Computed values

| crystal | space group | method | energy relative to the composition-weighted average of AlSb and GaSb in their F-43m forms [meV atom⁻¹] |
|---|---|---|---|
| ordered Al0.25Ga0.75Sb | P-43m | PET-MAD-S 1.6+D3(BJ) (machine-learned potential) | 4.139 |